Compound & Symmetry & Theory & Lattice constant a [Å] & Lattice constant b [Å] & Lattice constant c [Å] \\
\hline
ScNbO$_{4}$ & No. 12 & HSE06 hybrid DFT & 12.85 & 3.890 & 6.830 \\